Compound, Symmetry, Method, Result
AlLi5S4, P21/m, r2SCAN, K0 37 GPa
CoLa8Pd2Rh, P2/m, r2SCAN, closest La–Co contact distance 2.77 angstrom; closest La–Pd contact distance 2.88 angstrom; closest La–Rh contact distance 2.88 angstrom
Bi2Pd8Sn, Immm, r2SCAN, "abs. cross section per particle volume (small sphere in water, 400–700 nm) 20 μm²/μm³; abs. cross section per particle volume (small sphere in water, 700–1350 nm) 4.8 μm²/μm³"
AgPdTi, P4/nmm, r2SCAN, ρλ figure of merit along the worst transport axis 24.1 ×10⁻¹⁶ Ω m²
Br6CrRbTl2, R-3, r²SCAN+U+rVV10 shifted to the HSE06 gap, direct-transition absorption onset at α = 1 × 10⁴ cm⁻¹ 3.09 eV; calculated onset–gap separation (E_onset − E_gap) 0.42 eV; direct-transition absorption onset at α = 10 × 10⁴ cm⁻¹ 3.56 eV; direct optical absorption coefficient α at λ = 589 nm 0.00 per μm; ideal solar cell efficiency for a 0.5 μm thick absorber with direct absorption only 3.6 %
Ca2Cu2Sn3, Cmcm, r2SCAN, Ca-3d N(EF) per eV per Ca atom 0.34; Cu-3d N(EF) per eV per Cu atom 0.12; Sn-5s N(EF) per eV per Sn atom 0.026; Sn-5p N(EF) per eV per Sn atom 0.44
CaCuS2ScTe, Cmcm, r2SCAN, density of states effective mass for electrons 1.5 mₑ; CB effective density of states at 300 K 4.7e+19 cm⁻³; energy distance from the lowest conduction band to the next 0.13 eV; effective mass of a hole (m*h) 0.43 mₑ; hole DOS mass mdh 1.0 mₑ; valence band effective density of states Nv at 300 K 2.5e+19 cm⁻³
Ga4NiRh3Sr2, P-4m2, r2SCAN, mean Sr Bader volume 17.6 Å3; mean Ni Bader volume 16.5 Å3; mean Rh Bader volume 23.1 Å3; mean Ga Bader volume 16.3 Å3
Ca2MoNpO6, P21/c, r²SCAN+U, mn* at 18° to the bc-plane normal 11 mₑ; effective electron mass in the b direction 12 mₑ; effective electron mass at 18° to the c direction 13 mₑ
AlGe4Ni2Y4, C2/m, r2SCAN, mean Y Bader volume 15.7 Å3; mean Ni Bader volume 15.9 Å3; mean Al Bader volume 22.1 Å3; mean Ge Bader volume 24.0 Å3
Al2AuLaMg, Imm2, r2SCAN, n(La 5d) per atom summed over filled states 2.3; occupied La 5d band center relative to the Fermi level -1.90 eV; n(La 4f) per atom summed over filled states 0.1; occupied La 4f band center relative to the Fermi level -1.51 eV; n(Au 5d) per atom summed over filled states 9.6; occupied Au 5d band center relative to the Fermi level -5.22 eV
NaLiZrSe3, P21/m, r2SCAN, density of states effective mass for electrons 2.5 mₑ; CB effective density of states at 300 K 9.7e+19 cm⁻³; energy distance from the lowest conduction band to the next 0.14 eV; effective mass of a hole (m*h) 0.55 mₑ; hole DOS mass mdh 1.1 mₑ; valence band effective density of states Nv at 300 K 2.8e+19 cm⁻³